{"compound": "the gas-phase dissociation MnH(CO)⁻ → MnH⁻ + CO", "method": "ωB97M-V//ωB97X-D3(BJ)", "remark": "not checked against measurements; spin-contaminated", "dissociation energy D_0 [eV]": 0.54}
{"compound": "amorphous indium-zinc oxide (1:1 In:Zn)", "system": "O atom (neighbours Zn at 1.87 Å (which has 4 O), In at 2.08 Å (6 O), In at 2.20 Å (6 O); 2.63 Å from the defect) at an O vacancy (charge +1; the missing O was bonded to 1 In and 3 Zn; nearest metals In at 1.8 Å, Zn at 1.9 Å, Zn at 2.2 Å, Zn at 2.6 Å and Zn at 3.3 Å)", "method": "DFT (r2SCAN)", "remark": "a learned potential made the glass; it may ionize in a larger cell; this form is never the stable one in HSE06", "N_s↑ − N_s↓ in the atom's PAW sphere [electrons]": 0.005, "p contribution to the atom's net spin in its projector augmented-wave (PAW) sphere [electrons]": 0.055}